[r²SCAN] Ti3MoRu3Co in P4mm: net magnetic moment μ = 0.28 Bohr magnetons per atom
[r²SCAN] tetragonal V6ON5 in I4/mmm, using the Nb6ON5 cell parameters: DOS within ~0.4 eV of EF = 0.661 states/eV per atom, electron spin polarization in an energy window around EF = 10.60 %, maximum site-projected spin moment = 1.277 Bohr magnetons